Calculated properties

Q: What does HISS give for Al at the Si site near the SiO₂-on-Al₀.₂₅Ga₀.₇₅N polar-face interfaces (5.9 Å into the amorphous SiO2 from interface 1, the metal face, (0001), of Al0.25Ga0.75N against SiO2, at a site bonded to 4 O) (remark: one site in one model; shallow levels aren't counted)?
A: The equilibrium charge state with EF = E_VBM of Al₀.₂₅Ga₀.₇₅N is 1 e and the stable charge state at the CBM of Al₀.₂₅Ga₀.₇₅N is -1 e.

Q: What does TASK give for a dangling bond on an N atom bonded to two Si and one Ga, near Si₃N₄/polar-Al₀.₂₅Ga₀.₇₅N interfaces (1.4 Å into the amorphous Si3N4 from interface 1, the metal face, (0001), of Al0.25Ga0.75N against Si3N4) (remark: one site in one model; shallow levels aren't counted; the carrier is trapped on other atoms nearby)?
A: The equilibrium charge state with EF = E_VBM of Al₀.₂₅Ga₀.₇₅N is 1 e and the stable charge state at the CBM of Al₀.₂₅Ga₀.₇₅N is -1 e.